{"formula": "ZrAl2PbO6", "sg": "I-42m", "xc": "HSE06@PBE", "calculated bandgap energy [eV]": 3.30}
{"formula": "Ba3ZrTi2O9", "sg": "P4/mmm", "xc": "DFT-PBEsol", "calculated bandgap energy [eV]": 1.79}